Simulation summary

When Co5PtCu6 (space group No. 189) is calculated with r2SCAN, the magnetic moment is 0.81 μB per atom.
We ran PET-OMat-S (machine-learned potential) on BaSr3Ag4P2As2 (space group Cm) and found that its GH is 30.49 GPa, its Hill-averaged Young's modulus is 76.32 GPa, its maximum phonon frequency at Γ (simulation cell) is 254.8 cm^-1, its ΔE_mix vs. P-6m2 Sr2Ag2PAs and P-6m2 Ba2Ag2PAs is 3.707 meV/atom, its Voigt-Reuss-Hill Poisson ratio ν_VRH is 0.251 and its vL (polycrystal) is 4.022 km s⁻¹.
We ran HSE12 on BiSbSeTe2 (space group No. 10) and found that its calculated band-gap energy is 0.64 eV.
We ran r2SCAN on MgZn4S5 (space group No. 166) and found that its formation energy from the elements is -0.88 eV/atom.